First-principles data

Ag2Si2Zr in I4/mmm, #139, (114) face by r²SCAN -> vacuum work function 4.34 eV
AuLa2Rh in P21/m, #11, (10-1) face by r²SCAN -> vacuum work function 2.98 eV
half-Heusler niobium iron antimonide, (110) face, non-spin-polarized by r²SCAN+rVV10 -> vacuum work function 4.20 eV
GaPtTi in P63/mmc, #194, (10-12) face by r²SCAN -> vacuum work function 4.38 eV
MoNb2Ti3 in P21/m, #11, (010) face by r²SCAN -> vacuum work function 4.51 eV
BaBi2Pd2 in P21/m, #11, (11-2) face by r²SCAN -> vacuum work function 3.67 eV
Cu3NaSb2 in P-3m1, #164, (01-13) face by r²SCAN -> vacuum work function 4.22 eV
AlPrZn in C2/m, #12, (001) face by r²SCAN -> vacuum work function 2.97 eV
MgNi3C in Pm-3m, (110) surface by r²SCAN -> vacuum work function 4.43 eV
Ga2MgTb2 in P4/mbm, #127, (201) face by r²SCAN -> vacuum work function 3.73 eV
Ir3Si2 in P-3m1, #164, (01-11) face by r²SCAN -> vacuum work function 4.86 eV
Al4W11 in P-1, #2, (001) face by r²SCAN -> vacuum work function 4.35 eV